Simulation summary

Crystal, Case, Functional, Remark, Result
InGaZnO₄ (space group R3m) with 6.25% Si substitution on the In sublattice (7.7×10²⁰ cm⁻³), "crystal with Ga and Zn in separate layers, periodic array of neutral dopants, at the undoped r2SCAN lattice, no spin-orbit coupling", LAK on r2SCAN geometries, the same calculation in HSE06 missed its lab check, calculated change in the band gap on doping (between the host-like band edges) -0.079 eV
the aqueous cleavage of the Si-Sn bond of SiH3-SnH3 (a cluster model of SiGeSn) by water, "3 further explicit waters, in pure water, direct path with no adduct", ωB97M-V/SMD//B3LYP-D4, this method missed its lab check, "electronic energy of the reactant complex relative to the separated reactants -18.9 kJ/mol; electronic energy of the first transition state relative to the separated reactants (Si-O forms, Si-Sn breaks and H transfer) 50.6 kJ/mol; electronic energy of the intermediate relative to the separated reactants (with the bond broken and a new group on the center) 22.6 kJ/mol; electronic energy of the second transition state relative to the separated reactants (2 H transfers) 46.0 kJ/mol; electronic energy of the product complex relative to the separated reactants -64.8 kJ/mol"